Computed values

We ran r2SCAN+rVV10 on Zn4MgS5 (Cmc21, orthorhombic) and found that its LTC in the direction of easiest heat flow at 300 K from the phonon Boltzmann equation at the r2SCAN level is 18.88 W/(m K).
We ran r2SCAN+rVV10 on ZnMgAsBr (P-3m1, trigonal) (temperature: 300) and found that its LTC in the direction of easiest heat flow at 300 K from the phonon Boltzmann equation at the r2SCAN level is 2.73 W/(m K), its isotope-pure κph at T = 300 K, averaged over directions (BTE, r2SCAN) is 2.03 W/(m K), its fractional four-phonon contribution to the inverse lifetime of heat-carrying phonons at 300 K from Boltzmann transport theory at the r2SCAN level is 7.5 % and its Λ at κ_cum/κL = 0.5 (r2SCAN phonon BTE, 300 K) is 14.3 nm.
We ran r2SCAN meta-GGA on Zn2CdRb2GeTe6 (C2/c, monoclinic) (temperature: 300) and found that its LTC in the direction of easiest heat flow at 300 K from the phonon Boltzmann equation at the r2SCAN level is 0.35 W/(m K), its isotope-pure κph at T = 300 K, averaged over directions (BTE, r2SCAN) is 0.30 W/(m K), its fractional four-phonon contribution to the inverse lifetime of heat-carrying phonons at 300 K from Boltzmann transport theory at the r2SCAN level is 23.1 %, its Λ at κ_cum/κL = 0.5 (r2SCAN phonon BTE, 300 K) is 8.1 nm, its lattice contribution to the thermal conductivity along a at 300 K (Boltzmann transport, r2SCAN functional) is 0.35 W/(m K) and its phonon thermal conductivity along b at 300 K from r²SCAN Boltzmann transport calculations is 0.34 W/(m K).
We ran r2SCAN+rVV10 on BeAl2SiN4 (I-4) (temperature: 300, grain: 20) and found that its LTC in the direction of easiest heat flow at 300 K from the phonon Boltzmann equation at the r2SCAN level is 142.21 W/(m K), its isotope-pure κph at T = 300 K, averaged over directions (BTE, r2SCAN) is 139.59 W/(m K), its fractional four-phonon contribution to the inverse lifetime of heat-carrying phonons at 300 K from Boltzmann transport theory at the r2SCAN level is 1.6 %, its Λ at κ_cum/κL = 0.5 (r2SCAN phonon BTE, 300 K) is 188.8 nm, its lattice contribution to the thermal conductivity along a at 300 K (Boltzmann transport, r2SCAN functional) is 142.21 W/(m K) and its phonon thermal conductivity along b at 300 K from r²SCAN Boltzmann transport calculations is 142.21 W/(m K).
When BaSe2 (C2221, orthorhombic) (temperature: 300) is calculated with r2SCAN+rVV10, the LTC in the direction of easiest heat flow at 300 K from the phonon Boltzmann equation at the r2SCAN level is 1.65 W/(m K), the isotope-pure κph at T = 300 K, averaged over directions (BTE, r2SCAN) is 1.46 W/(m K), the fractional four-phonon contribution to the inverse lifetime of heat-carrying phonons at 300 K from Boltzmann transport theory at the r2SCAN level is 10.3 %, the Λ at κ_cum/κL = 0.5 (r2SCAN phonon BTE, 300 K) is 15.0 nm, the lattice contribution to the thermal conductivity along a at 300 K (Boltzmann transport, r2SCAN functional) is 1.27 W/(m K) and the phonon thermal conductivity along b at 300 K from r²SCAN Boltzmann transport calculations is 1.43 W/(m K).
We ran r2SCAN meta-GGA on VO (P63/mmc, hexagonal) (temperature: 300) (remark: without scattering by spins) and found that its LTC in the direction of easiest heat flow at 300 K from the phonon Boltzmann equation at the r2SCAN level is 62.92 W/(m K), its isotope-pure κph at T = 300 K, averaged over directions (BTE, r2SCAN) is 61.86 W/(m K), its lattice contribution to the thermal conductivity along a at 300 K (Boltzmann transport, r2SCAN functional) is 61.28 W/(m K), its phonon thermal conductivity along b at 300 K from r²SCAN Boltzmann transport calculations is 61.28 W/(m K) and its κph ∥ c (300 K, BTE, r2SCAN) is 62.92 W/(m K).
We ran r2SCAN+rVV10 on Bi2AlCs3 (C2/m, monoclinic) (temperature: 300) and found that its LTC in the direction of easiest heat flow at 300 K from the phonon Boltzmann equation at the r2SCAN level is 0.30 W/(m K), its isotope-pure κph at T = 300 K, averaged over directions (BTE, r2SCAN) is 0.26 W/(m K), its fractional four-phonon contribution to the inverse lifetime of heat-carrying phonons at 300 K from Boltzmann transport theory at the r2SCAN level is 15.3 %, its Λ at κ_cum/κL = 0.5 (r2SCAN phonon BTE, 300 K) is 7.9 nm, its lattice contribution to the thermal conductivity along a at 300 K (Boltzmann transport, r2SCAN functional) is 0.22 W/(m K) and its phonon thermal conductivity along b at 300 K from r²SCAN Boltzmann transport calculations is 0.27 W/(m K).
When In27Rb8Sb19 (P-4, tetragonal) is calculated with r2SCAN+rVV10, the LTC in the direction of easiest heat flow at 300 K from the phonon Boltzmann equation at the r2SCAN level is 0.70 W/(m K).